We ran r2SCAN meta-GGA on K2OsNCl5 in Pnma and found that its mean Bader basin volume (K) is 21.3 Å³, its mean Bader basin volume (Os) is 13.3 Å³, its mean Bader basin volume (N) is 17.9 Å³ and its mean Bader basin volume (Cl) is 30.1 Å³.
We ran r2SCAN+rVV10 on SbAsTe3 in C2/m and found that its mean Bader basin volume (Sb) is 24.6 Å³, its mean Bader basin volume (As) is 23.8 Å³ and its mean Bader basin volume (Te) is 36.3 Å³.
We ran r2SCAN meta-GGA on Sc<sub>3</sub>AuC in P-6, no. 174 and found that its mean Bader basin volume (Sc) is 11.6 Å³, its mean Bader basin volume (Au) is 37.7 Å³ and its mean Bader basin volume (C) is 14.5 Å³.
When Sr<sub>2</sub>Pt<sub>2</sub>In in C2/c, no. 15 is calculated with r2SCAN meta-GGA, the mean Bader basin volume (Sr) is 19.4 Å³, the mean Bader basin volume (Pt) is 30.0 Å³ and the mean Bader basin volume (In) is 27.1 Å³.
When ScTaRh<sub>2</sub>Sb<sub>2</sub> in Pmn2<sub>1</sub>, no. 31 is calculated with r2SCAN meta-GGA, the mean Bader basin volume (Sc) is 11.3 Å³, the mean Bader basin volume (Ta) is 15.7 Å³, the mean Bader basin volume (Rh) is 21.4 Å³ and the mean Bader basin volume (Sb) is 25.1 Å³.
When YMgZn<sub>4</sub> in F-43m, no. 216 is calculated with r2SCAN meta-GGA, the mean Bader basin volume (Y) is 16.7 Å³, the mean Bader basin volume (Mg) is 7.0 Å³ and the mean Bader basin volume (Zn) is 20.4 Å³.
We ran r2SCAN meta-GGA on ErCuSi in P63/mmc and found that its mean Bader basin volume (Er) is 15.5 Å³, its mean Bader basin volume (Cu) is 16.4 Å³ and its mean Bader basin volume (Si) is 21.9 Å³.
When Fe<sub>2</sub>InI<sub>8</sub> in Cm, no. 8 is calculated with r2SCAN+U+rVV10, the mean Bader basin volume (Fe) is 14.9 Å³, the mean Bader basin volume (In) is 18.1 Å³ and the mean Bader basin volume (I) is 47.4 Å³.
We ran r2SCAN meta-GGA on KH<sub>4</sub>C<sub>2</sub>PO<sub>6</sub> in P2<sub>1</sub>, no. 4 and found that its mean Bader basin volume (K) is 20.2 Å³, its mean Bader basin volume (H) is 3.5 Å³, its mean Bader basin volume (C) is 6.3 Å³, its mean Bader basin volume (P) is 2.9 Å³ and its mean Bader basin volume (O) is 17.2 Å³.
When Pt<sub>4</sub>Sb in Imma, no. 74 is calculated with r2SCAN meta-GGA, the mean Bader basin volume (Pt) is 17.2 Å³ and the mean Bader basin volume (Sb) is 15.2 Å³.
We ran r2SCAN meta-GGA on Zr<sub>3</sub>Co in I-42m, no. 121 and found that its mean Bader basin volume (Zr) is 18.6 Å³ and its mean Bader basin volume (Co) is 22.2 Å³.
We ran r2SCAN meta-GGA on Sr<sub>4</sub>PtAg in C2/c, no. 15 and found that its mean Bader basin volume (Sr) is 28.8 Å³, its mean Bader basin volume (Pt) is 55.7 Å³ and its mean Bader basin volume (Ag) is 63.7 Å³.
When Ba2Ca3Pd2 in C2/m is calculated with r2SCAN meta-GGA, the mean Bader basin volume (Ba) is 37.4 Å³, the mean Bader basin volume (Ca) is 25.2 Å³ and the mean Bader basin volume (Pd) is 48.1 Å³.
When ZrRh<sub>5</sub>Al<sub>4</sub> in P4/mmm, no. 123 is calculated with r2SCAN meta-GGA, the mean Bader basin volume (Zr) is 13.4 Å³, the mean Bader basin volume (Rh) is 21.3 Å³ and the mean Bader basin volume (Al) is 5.1 Å³.
We ran r2SCAN meta-GGA on Y<sub>2</sub>InGe<sub>2</sub> in Cmmm, no. 65 and found that its mean Bader basin volume (Y) is 17.4 Å³, its mean Bader basin volume (In) is 33.9 Å³ and its mean Bader basin volume (Ge) is 24.3 Å³.
We ran r2SCAN meta-GGA on Y2Co15Ni2 in R-3m and found that its mean Bader basin volume (Y) is 14.0 Å³, its mean Bader basin volume (Co) is 12.5 Å³ and its mean Bader basin volume (Ni) is 11.9 Å³.
When Sr<sub>2</sub>LaCu<sub>6</sub> in P6/mmm, no. 191 is calculated with r2SCAN meta-GGA, the mean Bader basin volume (Sr) is 19.3 Å³, the mean Bader basin volume (La) is 23.9 Å³ and the mean Bader basin volume (Cu) is 21.9 Å³.
When K<sub>2</sub>In<sub>2</sub>SnO<sub>6</sub> in C2/m, no. 12 is calculated with r2SCAN meta-GGA, the mean Bader basin volume (K) is 19.1 Å³, the mean Bader basin volume (In) is 12.2 Å³, the mean Bader basin volume (Sn) is 10.4 Å³ and the mean Bader basin volume (O) is 15.5 Å³.
We ran r2SCAN meta-GGA on In<sub>2</sub>GaSn<sub>2</sub> in C2/m, no. 12 and found that its mean Bader basin volume (In) is 25.4 Å³, its mean Bader basin volume (Ga) is 20.4 Å³ and its mean Bader basin volume (Sn) is 27.3 Å³.
We ran r2SCAN meta-GGA on Ca<sub>3</sub>SeO<sub>6</sub> in R-3, no. 148 and found that its mean Bader basin volume (Ca) is 12.0 Å³, its mean Bader basin volume (Se) is 6.4 Å³ and its mean Bader basin volume (O) is 14.8 Å³.
When BaIr<sub>6</sub>In<sub>12</sub> in R-3m, no. 166 is calculated with r2SCAN meta-GGA, the mean Bader basin volume (Ba) is 30.6 Å³, the mean Bader basin volume (Ir) is 24.9 Å³ and the mean Bader basin volume (In) is 19.8 Å³.
We ran r2SCAN meta-GGA on Mg5PtAg4 in P4/mmm and found that its mean Bader basin volume (Mg) is 6.0 Å³, its mean Bader basin volume (Pt) is 29.3 Å³ and its mean Bader basin volume (Ag) is 29.0 Å³.
We ran r2SCAN meta-GGA on davemaoite (CaSiO<sub>3</sub>) in Pm-3m, no. 221 and found that its mean Bader basin volume (Ca) is 10.3 Å³, its mean Bader basin volume (Si) is 2.5 Å³ and its mean Bader basin volume (O) is 10.9 Å³.
We ran r2SCAN+rVV10 on MgIn<sub>2</sub>Po<sub>4</sub> in I-42m, no. 121 and found that its mean Bader basin volume (Mg) is 8.6 Å³, its mean Bader basin volume (In) is 27.2 Å³ and its mean Bader basin volume (Po) is 50.2 Å³.